DFT results

transition-state theory on rev-vdW-DF2//r²SCAN+rVV10 (no better than guessing on published processes) predicts that the initial uptake of bis(cyclopentadienyl)ruthenium with no inhibitor on uncovered Ru(0001) compared with a SiOCH surrogate, methylated amorphous SiO2 carrying 2.8 Si-bound CH3 and 1.4 OH per nm² (p_precursor = 10 Pa) (remark: this method missed its lab check on sticking probabilities; first steps on ideal surfaces, not a film's selectivity; one patch of a glass that a learned potential made; the slab may have a lower form; this approach missed its lab check on selectivity; uptake on Ru(0001) may be too high; uptake on SiOCH may be too low) has a log10 of the uptake rate on Ru(0001) over that on SiOCH (150 °C) of 22.7, a log10 of the uptake rate on Ru(0001) over that on SiOCH (250 °C) of 18.3 and a log10 of the uptake rate on Ru(0001) over that on SiOCH (350 °C) of 15.5.